{"compound": "clausthalite (lead selenide)", "expt.": "bulk modulus = 47.7 GPa (cubic, from single-crystal elastic constants)", "method": "GFN1-xTB (tight binding)", "bulk modulus [GPa]": 97}
{"compound": "Cs₂AgYF₆", "space_group": "Fm-3m, no. 225", "method": "PBEsol", "bulk modulus [GPa]": 43}